- ZrHf3Sb2As2 (P3m1, No. 156), neutral vacancy on the As sublattice (next to 3 Hf and 3 Zr), 32-atom cell: r2SCAN meta-GGA density of electronic states g(E) within roughly 0.4 eV on either side of the Fermi level 0.462 states/eV per atom
- Ag3Au2 (I4/mmm, No. 139), Cd dopant on an Ag site (next to 8 Ag and 4 Au), 1 in 15: r²SCAN+SOC density of electronic states g(E) within roughly 0.4 eV on either side of the Fermi level 0.248 states/eV per atom
- W3TaS4Se4 (Imm2, No. 44): GFN1-xTB (tight binding) density of electronic states g(E) within roughly 0.4 eV on either side of the Fermi level 0.371 states/eV per atom
- Mo2WTaSe8 (Imm2, No. 44), In dopant on a Mo site, 1 in 4: r²SCAN+D3(BJ) density of electronic states g(E) within roughly 0.4 eV on either side of the Fermi level 0.531 states/eV per atom
- BiPd2Y (P4/mmm, No. 123): r2SCAN meta-GGA density of electronic states g(E) within roughly 0.4 eV on either side of the Fermi level 0.497 states/eV per atom
- ordered NbAs0.25P0.75 (Cm, No. 8), Ge dopant on an As site (site 2 of 2), 1 in 4: vdW-DF3-opt1 density of electronic states g(E) within roughly 0.4 eV on either side of the Fermi level 0.397 states/eV per atom
- ZrHf3Se3Te5 (P3m1, No. 156), Cl dopant on a Te site (site 1 of 5), 1 in 20: optB88-vdW density of electronic states g(E) within roughly 0.4 eV on either side of the Fermi level 0.267 states/eV per atom
- PbGa5PdRu5 (P1, No. 1), far pair: r2SCAN meta-GGA density of electronic states g(E) within roughly 0.4 eV on either side of the Fermi level 0.464 states/eV per atom